DFT results

formula & symmetry & case & theory & remark & result \\
\hline
zinc blende aluminum monophosphide & - & interstitial Si (Si$_{\mathrm{i}}$), charge +2 & PBEsol & its small supercell probably lowers the symmetry & distance from Si to Al (the 4 nearest Al) 2.59 Å; stretching force constant between Si and Al (the 4 nearest Al) 4.5 eV/Å²; distance from Si to P (the 6 nearest P) 2.70 Å; stretching force constant between Si and P (the 6 nearest P) 0.4 eV/Å² \\
wurtzite aluminium nitride & P6$_3$mc & Si on the N site (Si$_{\mathrm{N}}$), charge -1 & HSE06 & - & distance from Si to Al (the 3 nearest Al) 2.17 Å; stretching force constant between Si and Al (the 3 nearest Al) 16.1 eV/Å²; distance from Si to Al (the 4th nearest Al) 2.22 Å; stretching force constant between Si and Al (the 4th nearest Al) 12.8 eV/Å² \\